DFT results

platinum hafnium sulfide (Pt31HfS32) (Imm2) by r2SCAN → net magnetic moment 0.00 μB/atom
scandium tin antimonide (Sc10Sn3Sb3) (P-62m) by r²SCAN+rVV10 → net magnetic moment 0.00 μB/atom
sodium copper selenide (Na3CuSe2) (R-3c) by r²SCAN+rVV10 → net magnetic moment 0.00 μB/atom
lanthanum thorium nitride (LaTh4N5) (I4/m) by r2SCAN → net magnetic moment 0.00 μB/atom